Task: estimate the DFT (r2SCAN) result for ordered Cs2SnBr1.5Cl4.5 (Amm2).
Answer: density 3.68 g/cm³, energy above competing phases 3 meV/atom and cohesive energy 3.09 eV/atom

Task: estimate the r2SCAN+U result for FePt2SbO8 (Imm2).
Answer: density 8.76 g/cm³ and energy above competing phases 3 meV/atom

Task: estimate the r2SCAN+rVV10 result for Nd2BiO2 (I4/mmm).
Answer: density 7.94 g/cm³, energy above competing phases -94 meV/atom and states at Fermi level 0.14 per eV per atom

Task: estimate the DFT (PBEsol) result for Ti2Pt2AlSb (I-42d).
Answer: density 9.48 g/cm³ and energy above competing phases -26 meV/atom

Task: estimate the DFT (r2SCAN) result for sulvanite-type copper tantalum selenide.
Answer: density 6.27 g/cm³, energy above competing phases -90 meV/atom and cohesive energy 4.32 eV/atom

Q: What does r2SCAN+rVV10 give for NaMg2BiSe (P21/c)?
A: The density is 4.40 g/cm³, the energy above competing phases is 44 meV/atom and the cohesive energy is 2.86 eV/atom.

Q: What does DFT (r2SCAN) give for CaMg5Ta2O2N6 (Cm) (NSP calculation)?
A: The density is 6.24 g/cm³ and the cohesive energy is 5.45 eV/atom.

Q: What does DFT (r2SCAN) give for Ti3TaFe2NiIrAs4 (P2221)?
A: The density is 8.88 g/cm³, the energy above competing phases is 36 meV/atom and the cohesive energy is 5.23 eV/atom.